Simulation summary

LaIrPd (space group Imma, no. 74) by HSE06 hybrid DFT => minimum optical phonon frequency ω_min at the Γ point (imaginary modes negative) 38.56 1/cm
MoPt5 (space group P-62m, no. 189) by MACE-MPA-0 (machine-learned potential) => minimum optical phonon frequency ω_min at the Γ point (imaginary modes negative) 72.45 1/cm
Pd12Sn3Sb (space group Fmm2) by PET-MAD-S 1.6 (machine-learned potential) => minimum optical phonon frequency ω_min at the Γ point (imaginary modes negative) 44.10 1/cm
UCr2 (space group Imma, no. 74) by SevenNet-0 (machine-learned potential) => minimum optical phonon frequency ω_min at the Γ point (imaginary modes negative) 60.15 1/cm